DFT results

ThCo2Ge2 (space group P4/nmm), spins alternating (100) planes by DFT-r2SCAN -> volume per atom 16.5 A^3/atom
magnesium cadmium zinc sulfide (Mg<sub>3</sub>CdZn<sub>2</sub>S<sub>6</sub>) (space group #6) by DFT-PBEsol -> calculated minimum vertical band gap 2.048 eV
Hf<sub>3</sub>CN<sub>2</sub> (space group #11), -1% biaxial strain in the (001) plane by DFT-r2SCAN -> volume per atom 11.7 A^3/atom
TaYN<sub>2</sub>F<sub>2</sub> (space group #115) by DFT-PBEsol -> calculated band gap 1.92 eV
TaSbO5 (space group Pm), at 12 GPa by HSE06@PBE -> calculated minimum vertical band gap 5.305 eV
LiAlNi4Se8 (space group F-43m) by DFT-PBEsol -> calculated band gap 0.00 eV
silver palladium iron oxide (AgPd<sub>2</sub>FeO<sub>4</sub>) (space group #12) by DFT-PBEsol (remark: doubtful) -> formation energy -0.59 eV/atom
PZT 50/50 (space group #99), +1% biaxial strain in the (001) plane, other dimensions held by DFT (LDA) -> calculated minimum vertical band gap 1.873 eV
Ta-W-Mo-Ru compound TaWMoRu (space group #216) by MACE-MPA-0 (machine-learned potential) -> lowest zone-centre optic mode frequency (negative when imaginary) 125.2 cm⁻¹
Fe-Co compound FeCo (space group #221), on the lattice of FePd by DFT-PBE -> average v<sub>F</sub> 4.643 10⁵ m/s, largest single-site spin moment (m<sub>max</sub>) 2.968 Bohr magnetons [experiment: unstrained FeCo (Pm-3m): ordered moment 2.9 μB (for Fe)]
Li-Ca-Pb compound LiCaPb<sub>2</sub> (space group #216), on the lattice of LiCaIn2 by DFT-PBEsol -> density of electronic states g(E) within roughly 0.2 eV on either side of the Fermi level 0.385 states/eV per atom, average v<sub>F</sub> 6.109 10⁵ m/s
Nb3MoS5Se3 (space group Cm) by PBE+D3(BJ) -> volume per atom 19.3 A^3/atom
lithium lead hafnium selenide (Li<sub>2</sub>PbHfSe<sub>4</sub>) (space group #25), at 3 GPa by GLLB-SC (remark: doubtful) -> electron effective mass 0.49 m_e
MgZn7O8 (space group Pm), +1.6% uniaxial strain along [010] by PET-OMat-S (machine-learned potential) -> volume per atom 12.4 A^3/atom
cadmium chromium telluride (CdCrTe<sub>2</sub>) (space group #160) by PET-OMat-S (machine-learned potential) (remark: without LO-TO splitting) -> highest optical phonon frequency at Γ 194 cm⁻¹
CuAu-ordered Ga<sub>2</sub>AsSb, +1% uniaxial strain along [001] by DFT-PBEsol -> volume per atom 25.7 A^3/atom
Mn2CoCuSb2 (space group R3m) by DFT-PBE -> volume per atom 17.6 A^3/atom
MoTi<sub>4</sub>CN<sub>4</sub> (space group #160) by DFT-PBE -> calculated band gap 0.00 eV
Al<sub>2</sub>GaBAs<sub>4</sub> (space group #156) by PET-MAD-S 1.6 (machine-learned potential) -> volume per atom 20.6 A^3/atom
In<sub>2</sub>TeSe, sheet by DFT-HSE06 (remark: doubtful) -> EA 3.75 eV
SnSiO<sub>4</sub> (space group #65), +6.75% shear strain between [001] and [010] by DFT-r2SCAN -> static dielectric constant κ 13.3
magnesium antimonide (space group #164), +1% biaxial strain in the (11-20) plane by DFT-r2SCAN -> strain perpendicular to the (11-20) plane -0.723 %
CdAgCu (space group Imma), -1% biaxial strain in the (010) plane by MACE-MPA-0 (machine-learned potential) -> strain energy 1.066 meV atom⁻¹, average of the two in-plane principal stresses (tension taken as positive) -0.968 GPa
barium lead ruthenium oxide (BaPbRu<sub>2</sub>O<sub>6</sub>) (space group #44) by DFT-PBE -> volume per atom 13.0 A^3/atom
lutetium scandium tantalum oxide (LuScTa<sub>2</sub>O<sub>8</sub>) (space group #8) by DFT-HSE06 -> calculated minimum vertical band gap 5.335 eV
nickel palladium germanide (NiPdGe<sub>2</sub>) (space group #31), -4.5% biaxial strain in the (001) plane, other dimensions held by DFT-PBEsol -> density of electronic states g(E) within roughly 0.2 eV on either side of the Fermi level 0.269 states/eV per atom, strain energy 73.48 meV atom⁻¹, average of the two in-plane principal stresses (tension taken as positive) -19.94 GPa
InSe, sheet, +2.4% uniaxial strain in its plane, at right angles to a shortest lattice vector, other dimensions held by DFT-PBEsol -> VBM depth below vacuum 5.92 eV
barium tin titanium oxide (Ba<sub>2</sub>SnTiO<sub>6</sub>) (space group #225) by DFT-PBE -> electron effective mass 0.46 m_e
Sn<sub>4</sub>SeTe<sub>3</sub> (space group #123), -3% biaxial strain in the (001) plane by DFT-PBEsol -> strain perpendicular to the (001) plane 0.269 %
nickel monosulfide (space group #36), on the lattice of MnS by DFT-PBEsol -> mean distance to the closest neighbouring atom 2.298 Å, mean Ni-site bond distance (CN = 4) 2.326 Å
Cs2PbSnICl5 (space group Pmmm) by DFT (LDA) -> calculated band gap 1.05 eV
beryllium zinc oxide (BeZnO<sub>2</sub>) (space group #156) by AM05 -> calculated band gap 2.26 eV